the Al8In (001) surface (I4/mmm, #139) (d_slab = 4.0 Å) was studied in r2SCAN+SOC, where its surface energy per unit area equals 0.9 J m⁻².

Within HISS, the (100) surface of Pd4Au5 (I4/mmm) (8.5 Å film) (remark: doubtful: it includes the strain energy of another functional's geometry) is found to have a surface energy per unit area of 1.4 J m⁻².

Within DFT (LDA), the (11-20) surface of Cd4ZnS5 (R3m) (6.1 Å film) (remark: doubtful: it includes the strain energy of another functional's geometry) is found to have a surface energy per unit area of 0.6 J m⁻².

Within r2SCAN+D4, the La2Sr (10-11) surface (P-3m1, #164) (d_slab = 9.3 Å) is found to have a surface energy per unit area of 0.7 J m⁻².

Within PET-OMat-S (machine-learned potential), the Ru2Si (010) surface (Pnma, #62) (d_slab = 8.0 Å) is found to have a surface energy per unit area of 2.2 J m⁻².

Within SOGGA, the In4CuPd5 (110) surface (P4/mmm, #123) (d_slab = 9.1 Å) (remark: doubtful: it includes the strain energy of another functional's geometry) is found to have a surface energy per unit area of 1.2 J m⁻².

Within r2SCAN+rVV10, the CoMgGe (100) surface (P4/nmm, #129) (d_slab = 9.6 Å) is found to have a surface energy per unit area of 1.7 J m⁻².

the Ca2BN2Cl (001) surface (Pnma, #62) (d_slab = 9.0 Å) was studied in optB88-vdW (remark: doubtful: it includes the strain energy of another functional's geometry), where its surface energy per unit area equals 1.9 J m⁻².

Within PET-OMAD-S (machine-learned potential), the Ga4InNAs4 (010) surface (Cm, #8) (d_slab = 7.8 Å) is found to have a surface energy per unit area of 0.5 J m⁻².

Within DFT (LDA), the FeSi2 (110) surface (Fm-3m, #225) (d_slab = 3.8 Å) is found to have a surface energy per unit area of 1.9 J m⁻².

the CoRu2Mo (11-20) surface (P-6m2, #187) (d_slab = 6.7 Å) was studied in DFT (r2SCAN), where its surface energy per unit area equals 2.6 J m⁻².

the CuNiYMg (110) surface (F-43m, #216) (d_slab = 6.9 Å) was studied in r2SCAN+rVV10, where its surface energy per unit area equals 1.3 J m⁻².

Within r2SCAN+rVV10, the Al5Cu2NiIr2 (010) surface (Amm2, #38) (d_slab = 8.3 Å) (remark: doubtful: it includes the strain energy of another functional's geometry) is found to have a surface energy per unit area of 1.8 J m⁻².

The (10-10) surface of MgScPt (P-62m) (18.4 Å film) was studied in hybrid DFT (HSE06) (remark: doubtful: it includes the strain energy of another functional's geometry), where its surface energy per unit area equals 1.3 J m⁻².

the Sn2Cu2Pd (11-20) surface (P-6m2, #187) (d_slab = 8.8 Å) was studied in DFT (r2SCAN), where its surface energy per unit area equals 0.8 J m⁻².

the BiAsS3 (001) surface (Pnma, #62) (d_slab = 13.0 Å) was studied in r2SCAN+rVV10, where its surface energy per unit area equals 0.3 J m⁻².